Calculations on Ta2W (11-20) (P-3m1, trigonal) (9.1 Å thin film) with HISS yield a computed energy gap of 0.0 eV.

Calculations on Hf3S8Sn (R-3m, rhombohedral) with DFT (PBEsol) yield a computed energy gap of 0.0 eV.

With rev-vdW-DF2, we obtain for AlCaPt (Pbcm, orthorhombic) a density of electronic states g(E) within roughly 0.4 eV on either side of the Fermi level of 0.466 states/eV per atom.

Calculations on a V_Ir^0 center in Ca2IrSr (Cmcm, orthorhombic) (simulation box of 24 atoms) with r2SCAN+SOC yield a density of electronic states g(E) within roughly 0.4 eV on either side of the Fermi level of 0.584 states/eV per atom.

Calculations on In3LaY2 (P4/mmm, tetragonal) with DFT (PBEsol) yield a density of electronic states g(E) within roughly 0.4 eV on either side of the Fermi level of 0.620 states/eV per atom.

Calculations on a V_W^0 center (site 2 of 2) in MoTe8TiW2 (P3m1, trigonal) (simulation box of 36 atoms) with rVV10 yield a density of electronic states g(E) within roughly 0.4 eV on either side of the Fermi level of 0.586 states/eV per atom.

With DFT (PBEsol), we obtain for Er substituting for Ca in Ca2Ta2O7 (Fd-3m) (1 in 8) (remark: doubtful) a total magnetization of the cell of 2.264 μB and a largest single-site spin moment (m_max) of 2.505 μB.

With DFT (PBEsol), we obtain for Au2GaInY4 (C2/m, monoclinic) a lattice parameter a of 8.810 angstrom, a unit cell dimension b of 5.083 angstrom, a c-axis length of 8.809 angstrom, a mass per unit volume of 8.338 g/cc, an average nearest-neighbor distance of 3.047 angstrom and a mean In–neighbor distance (14 nearest neighbors) of 3.308 angstrom.

Calculations on the (11-20) surface of In5N3P2 (R3m) (5.6 Å film) with DFT (LDA) (remark: doubtful: it includes the strain energy of another functional's geometry) yield a surface energy per unit area of 0.9 J/m2.

With hybrid DFT (HSE06), we obtain for Cd4MgS8Zn3 (Cm, monoclinic) a computed maximum gap around the Fermi energy of 2.606 eV and a computed HOMO-LUMO energy gap ΔE_HL of 2.606 eV.

With rVV10, we obtain for As2F12Zn (P-1, triclinic) a bulk modulus B of 25 GPa.

With DFT (r2SCAN), we obtain for KPPb (11-20) (P63mc, hexagonal) (8.3 Å thin film) a surface energy per unit area of 0.5 J/m2.

Calculations on C2Hf3O (C2/m, monoclinic) with MACE-MPA-0 (machine-learned potential) yield a lowest Γ-point phonon frequency excluding acoustic modes (imaginary reported as negative) of 93.22 cm-1.

Calculations on In7Mg2 (0001) (P-31m, trigonal) (14.4 Å thin film) with hybrid DFT (HSE06) (remark: doubtful) yield a density of electronic states g(E) within roughly 0.2 eV on either side of the Fermi level of 0.362 states/eV per atom.

Calculations on As3Ga5NP (010) (Cm, monoclinic) (5.7 Å thin film) with SG4 (remark: doubtful: it includes the strain energy of another functional's geometry) yield a surface energy per unit area of 0.7 J/m2.

With DFT (PBEsol), we obtain for CaCuGa2Si (C2, monoclinic) a mean atomic volume of 17 Å3/atom.

Calculations on the (111) surface of Ti6Ga2O (Fm-3m) (9.3 Å film) with DFT (PBEsol) yield a surface energy per unit area of 2.4 J/m2.

With r2SCAN+SOC, we obtain for a neutral Sb vacancy (site 1 of 3) in Sr2PtNi3Sb4 (P-4m2) (30-atom cell) a density of electronic states g(E) within roughly 0.4 eV on either side of the Fermi level of 0.568 states/eV per atom.

Calculations on AsBe4N6Sb (Cm, monoclinic) with PET-OMat-S (machine-learned potential) yield a Hill shear modulus of 127.7 GPa, a Hill-averaged Young's modulus of 306.0 GPa, a maximum phonon frequency at Γ (simulation cell) of 770.1 cm-1, a formation energy referenced to the Cmc21 phases of Be2SbN3 and Be2AsN3 of 9.308 meV atom⁻¹, a Poisson's ratio (Hill) of 0.199 and a polycrystalline longitudinal sound velocity of 8.509 km/s.

Calculations on Hf substituting for Ti (site 1 of 8) in Ti2Ta (P21/m) (1 in 32) with hybrid DFT (HSE06) (remark: doubtful: the cell isn't fully relaxed) yield a ΔE_sub of 0.0 eV.

Calculations on S5Sn4 (I4/m, tetragonal) with MS-B86bl (remark: doubtful: it includes the strain energy of another functional's geometry) yield a ΔE_f of -0.3 eV per atom.

With SevenNet-0+D3(BJ) (machine-learned potential), we obtain for La4N2O3 (C2/m) a lowest Γ-point phonon frequency excluding acoustic modes (imaginary reported as negative) of 65.27 cm-1.

Calculations on BaLi2P2 (Fmmm, orthorhombic) with r2SCANh yield a mean atomic volume of 20 Å3/atom.

Calculations on the (311) surface of L12 Ni3Ge (Pm-3m) (6.4 Å film) with hybrid DFT (HSE06) yield an electron work function of 4.6 eV.